DFT results

Within r²SCAN, In$_2$AlGaS$_6$ in P1 (remark: without LO-TO splitting) is found to have a top zone-centre optical mode of 490 cm^-1.
Within r²SCAN, YPtAuAg in I-4m2 (+1% [001] uniaxial strain) (remark: without LO-TO splitting) is found to have a top zone-centre optical mode of 187 cm^-1.
ZrZnIn$_2$ in P4/mmm (P = 1.5 GPa) was studied in r²SCAN (remark: without LO-TO splitting), where its top zone-centre optical mode equals 214 cm^-1.
BeAg2GeS4 in I-4 (+2.25% shear strain between [110] and [001]) was studied in r²SCAN (remark: without LO-TO splitting), where its top zone-centre optical mode equals 515 cm^-1.